Formula; Symmetry; Case; Functional; Remark; Result
HfO2; Pca21; interstitial O next to interstitial O, charge -1, spin 1/2, about C1 symmetry, nucleus: O with 1 O at 1.43 Å and 3 Hf at 2.08 to 2.69 Å, part of the defect, 3.0 Å from the atom with the most spin; DFT-HSE06; "this charge is never the stable one; the electron may be partly the host's own"; "¹⁷O isotropic hyperfine coupling constant 0.07 MHz; ¹⁷O anisotropic HFCC A_aniso (A∥ = A_iso + 2A_aniso) -0.36 MHz; electric quadrupole interaction constant eQV_zz/h of O-17 -17.5 MHz; quadrupolar asymmetry parameter η_Q 0.26; site spin magnetisation (Voronoi-cell integration) 0.000 electrons"
monoclinic ZrO2; P21/c; La on Zr's site next to N on O's site, charge -1, spin 1/2, on the O site with 4 Zr at a mean 2.21 Å, about C1 symmetry, nucleus: O with 3 Zr at 2.05 to 2.17 Å, 2.85 Å from the atom with the most spin; PBEsol on HSE06 geometries; this charge is never the stable one; "¹⁷O isotropic hyperfine coupling constant -5.25 MHz; ¹⁷O anisotropic HFCC A_aniso (A∥ = A_iso + 2A_aniso) -6.00 MHz; electric quadrupole interaction constant eQV_zz/h of O-17 -0.52 MHz; site spin magnetisation (Voronoi-cell integration) 0.038 electrons"